First-principles data

At the r²SCAN+rVV10 level, hydroxylated α-Al2O3(1-102), with 4.1 terminal OH and 4.1 bridging OH per nm², after replacing 5.8 OH per nm² by Cl (1.22 nm² cell) (remark: a rebuilt layer, which a real surface needn't reach; the starting surface has a lower form) shows an E_vac(modified) − E_vac(unmodified), each relative to the potential deep in the slab of 1.61 eV. At the rev-vdW-DF2//r²SCAN+rVV10 level, partially F-substituted Ge(100)-(2×1) with one OH and one H per dimer and all OH on the same side of the row, 3.1 OH nm⁻² exchanged for F (1.28 nm² cell) (remark: r2SCAN+rVV10 missed its lab check on level shifts) shows an E_vac(modified) − E_vac(unmodified), each relative to the potential deep in the slab of 0.98 eV. At the HSE06//r²SCAN+rVV10 level, initially clean rutile SnO2(110) with 0.8 adsorbed HF molecules per nm² (1.29 nm² cell) (remark: sensitive to the slab's thickness) shows an E_vac(modified) − E_vac(unmodified), each relative to the potential deep in the slab of 0.03 eV. At the r²SCAN+rVV10 level, AlN(10-10):OH,H (one OH per top Al, one H per top N) + 8.6 HCl nm⁻² (0.93 nm² cell) (remark: a rebuilt layer, which a real surface needn't reach; the starting surface has a lower form) shows an E_vac(modified) − E_vac(unmodified), each relative to the potential deep in the slab of 0.64 eV. At the RPBE//r²SCAN+rVV10 level, anatase TiO2(001) with 10.9 HBr per nm² adsorbed on the clean surface (1.28 nm² cell) (remark: a lower structure may exist; a rebuilt layer, which a real surface needn't reach; the starting surface has a lower form) shows an E_vac(modified) − E_vac(unmodified), each relative to the potential deep in the slab of 0.92 eV. According to HSE06//r²SCAN+rVV10, β-Si3N4(10-10) carrying NH2 at 4.5 per nm² and NH at 4.5 per nm², with 3.0 NH2 per nm² converted to F (1.32 nm² cell) has an E_vac(modified) − E_vac(unmodified), each relative to the potential deep in the slab of 1.00 eV. At the r²SCAN+rVV10 level, rearranged bare monoclinic ZrO2(001) after replacement of 8.4 O/nm² with 2 F each (1.07 nm² cell) (remark: a rebuilt layer, which a real surface needn't reach) shows an E_vac(modified) − E_vac(unmodified), each relative to the potential deep in the slab of 1.37 eV. According to rev-vdW-DF2//r²SCAN+rVV10, the initially bare (111) surface of Cu2O after replacing 4.8 O per nm² with 2 Cl each (1.24 nm² cell) (remark: a rebuilt layer, which a real surface needn't reach) has an E_vac(modified) − E_vac(unmodified), each relative to the potential deep in the slab of 0.61 eV.